Simulation summary

formula, space group, case, theory, result
Li4MnB2O6, Pnnm, -, r2SCAN+U shifted to the HSE06 gap, static refractive index n(0) 1.64; ε∞ 2.70; index of refraction n for 589 nm light 1.66; Δn(λ → ∞) 0.065; Δn(589 nm) 0.068; Abbe number 58
SnMnLaCaO6, P1, tin-119 Mössbauer spectra, r²SCAN, ⟨δ⟩ relative to CaSnO3 or SnO2 0.19 mm/s